First-principles data

According to r2SCAN+U+rVV10, Ni(CO3)(O2) (space group P1) has a band gap pressure coefficient of -8.4 meV/GPa, a calculated slope of Eg versus the natural logarithm of volume of 0.22 eV, a calculated volume deformation potential of the minimum direct band gap of -0.12 eV, a volume dependence of the magnetic moment, ∂ln m/∂ln V of 0.14 and a hydrostatic bulk modulus of 26.7 GPa.

At the r2SCAN with HSE06 band edges level, praseodymium replacing calcium in takedaite (Ca3(BO3)2) (optimal growth conditions for forming the defect) shows a defect formation energy at mid-gap of -0.43 eV.

At the hybrid DFT (HSE06) level, interstitial H next to interstitial H in rhombohedral LaAlO3 (space group R-3c) shows an Eb for (H(i)–H(i))′′ formed from H(i)′ + H(i)′ (positive = bound) of -0.29 eV.

At the DFT (r2SCAN) level, Au-197 Moessbauer spectrometry of Sc4AuC2Bi (space group P-6m2) shows an Au quadrupole splitting of 0.22 mm/s, an EFG Vzz (Au) of 2.09 ×10²¹ V/m² and an Au quadrupolar asymmetry parameter ηQ of 0.00.

According to r2SCAN+SOC, WNiRh6 (space group C2/m) has an orbital moment μL of Ni for spins parallel to [1 0 −0.28] of 0.058 μ_B and an orbital magnetic moment of nickel with spins along the b axis of 0.049 μ_B.

According to r2SCAN with HSE06 band edges, magnesium replacing scandium in ScGeSbO6 (space group P42nm) (optimal growth conditions for forming the defect) (remark: further charges may be stable) has a defect formation energy at mid-gap of 0.61 eV.

At the DFT (r2SCAN) level, a neutral gallium vacancy defect in stannite CuZn2GaS4 (Ga-rich conditions) (remark: ends as Cu on Ga's site beside a vacancy of Cu) shows a defect formation energy of 3.2 eV.

At the r2SCAN+rVV10 level, potassium erbium neptunium sulfide (K3Er3NpS8) (space group R-3m) shows a magnitude of the Np spin magnetic moment with spin-orbit coupling, excluding 4f moments of 2.77 μ_B.

According to HSE06+SOC, holes in LaHBr2 (space group P63/mmc) has an absolute Seebeck coefficient S(T = 300 K) at doping level N = 1e+18 cm⁻³ of 613 μV/K, an absolute Seebeck coefficient S(T = 300 K) at doping level N = 1e+19 cm⁻³ of 415 μV/K, an absolute Seebeck coefficient S(T = 300 K) at doping level N = 1e+20 cm⁻³ of 220 μV/K and an absolute Seebeck coefficient S(T = 300 K) at doping level N = 1e+21 cm⁻³ of 86 μV/K.

At the DFT (r2SCAN) level, Nb0.6Hf0.4O1.4N0.6 on a 4H-SiC substrate (remark: a learned potential made the glass) shows a ρ (insulator) of 6.370 g/cm^3 and a high-frequency dielectric constant of the insulator of 5.544.

At the HSE06+SOC level, n-type carriers in marcasite FeS2 (space group Pnnm) shows a maximum power factor per unit relaxation time (PF/τ) at 600 K of 23 ×10¹⁰ W/(m K² s) and a maximum power factor per unit relaxation time (PF/τ) at 900 K of 52 ×10¹⁰ W/(m K² s).

At the DFT (r2SCAN) level, Au-197 Moessbauer spectrometry of ordered Ba0.75Sr0.25Au (space group Im-3m) shows an Au quadrupole splitting of -0.91 mm/s, an EFG Vzz (Au) of -8.56 ×10²¹ V/m² and an Au quadrupolar asymmetry parameter ηQ of 0.00.

At the DFT (r2SCAN) level, NaIrIO6 (space group P312) shows an Ir NQCC (absolute value) of 514 MHz, an Ir NQR frequency ν_NQR (highest line) of 261 MHz and an I quadrupolar asymmetry parameter ηQ of 0.07.

At the DFT (r2SCAN) level, Au-197 Moessbauer spectrometry of CaPdAu4 intermetallic (space group F-43m) shows an Au quadrupole splitting of -2.67 mm/s, an EFG Vzz (Au) of -25.1 ×10²¹ V/m² and an Au quadrupolar asymmetry parameter ηQ of 0.00.

At the r2SCAN with HSE06 band edges level, Mn on Ga's site in Ga4AsP3 (space group P-43m) (in the growth that favours it most) shows a defect formation energy at mid-gap of 0.67 eV.

At the DFT (r2SCAN) level, Au-197 Moessbauer spectrometry of gold chromium sulfide (AuCrS2) (space group R3m) shows an Au quadrupole splitting of -2.39 mm/s, an EFG Vzz (Au) of -22.6 ×10²¹ V/m² and an Au quadrupolar asymmetry parameter ηQ of 0.00.

According to DFT (r2SCAN), K2RuOs3O12 (space group C2) has an EFG Vzz (Ru) of -0.92 ×10²¹ V/m².

At the r2SCAN+SOC level, Cd2SnO4 (space group Pbam) (remark: The undoped crystal's own electrons and holes change the coefficient by 10 μV/K or more up to 10¹⁸ per cm³ at 900 K, and the second set's often at heavier doping and lower temperature too. Those values hang on the gap, and on giving electrons and holes the same relaxation time. r2SCAN usually makes a gap too narrow. HSE06 gives these bands a gap of 2.05 eV) shows a 600 K conductivity-to-relaxation-time ratio (undoped) of 0.00025 ×10¹⁸ per Ω m s.

At the DFT (r2SCAN) level, lanthanum iridium palladium antimonide (LaIrPdSb2) (space group P4/nmm) shows an Ir NQCC (absolute value) of 177 MHz and an Ir NQR frequency ν_NQR (highest line) of 88.3 MHz.

According to DFT (r2SCAN), magnesium rhodium iridium oxide (Mg2RhIrO8) (space group Cmmm) has a Rh quadrupolar asymmetry parameter ηQ of 0.18.

At the DFT (r2SCAN) level, TiIrZn intermetallic (space group Cmcm) shows an EFG Vzz (Ir) of 5.14 ×10²¹ V/m² and an Ir quadrupolar asymmetry parameter ηQ of 0.22.

At the r2SCAN+U level, calcium nickel platinum oxide (Ca2NiPtO6) (space group C2/m) shows a C44 of 24.8 GPa and a C25 of 0.0 GPa.

At the r2SCAN+rVV10 level, CsRb2IrBr6 (space group Pmmn) shows an EFG Vzz (Ir) of 1.13 ×10²¹ V/m², an Ir quadrupolar asymmetry parameter ηQ of 0.05, an Ir NQCC (absolute value) of 22.3 MHz and an Ir NQR frequency ν_NQR (highest line) of 11.2 MHz.

At the r2SCAN+SOC level, Ti3Co2Ag intermetallic (space group P4/mmm) shows a μ_orb of Ag (spins ∥ a) of -0.003 μ_B.

At the DFT (r2SCAN) level, Y4HfIr5 intermetallic (space group P4/mmm) shows an EFG Vzz (Hf) of 2.02 ×10²¹ V/m², a Hf NQCC (absolute value) of 165 MHz and a Hf NQR frequency ν_NQR (highest line) of 35.3 MHz.

At the r2SCAN with HSE06 band edges level, a germanium interstitial in TiGeO4 (space group Cmmm) (optimal growth conditions for forming the defect) (remark: further charges may be stable) shows a defect formation energy at mid-gap of -1.76 eV.

According to DFT (r2SCAN), RbHB2P2O9 (space group P21/c) (temp. 300 K) has a phonon thermal conductivity along the a axis of 1.8 W/mK.

At the r2SCAN with HSE06 band edges level, C on O's site in In2TeO6 (space group P321) (site 6g at 0.09 0.21 0.22, in the growth that favours it most) (remark: further charges may be stable) shows a formation energy at the VBM for charge state +2 of -0.27 eV and a formation energy at the VBM for charge state +1 of 2.53 eV.

According to r2SCAN with HSE06 band edges, tungsten replacing niobium in magnesium niobium oxide (Mg3Nb2O8) (space group Cmce) (optimal growth conditions for forming the defect) has a formation energy at the VBM for charge state +1 of -3.34 eV, a formation energy at the VBM for charge state 0 of 1.19 eV, a formation energy at the VBM for charge state -1 of 6.49 eV, a formation energy at the VBM for charge state -2 of 12.43 eV and a formation energy at the VBM for charge state -3 of 18.40 eV.

At the DFT (r2SCAN) level, Au-197 Moessbauer spectrometry of MnCuAu2 intermetallic (space group P4/mmm) shows an Au quadrupole splitting of -0.58 mm/s, an EFG Vzz (Au) of -5.42 ×10²¹ V/m² and an Au quadrupolar asymmetry parameter ηQ of 0.00.

According to r2SCAN+rVV10 with HSE06 band edges, InSb(100) (F-43m) grown on ZnSnSb2(100) (I-42d), coincidence cell 3 (remark: not checked against measurements) has a valence band discontinuity ΔEv (positive if higher in InSb) of -0.09 eV and a conduction band discontinuity ΔEc (positive if higher in InSb) of -0.36 eV.

According to HSE06+SOC, Ca5P3F (space group P63/mcm) has a relaxation-time-normalized electrical conductivity of the undoped crystal parallel to the a axis at 900 K of 0.0013 ×10¹⁸ per Ω m s and an intrinsic c-axis conductivity normalised by the relaxation time τ at 900 K of 0.0036 ×10¹⁸ per Ω m s.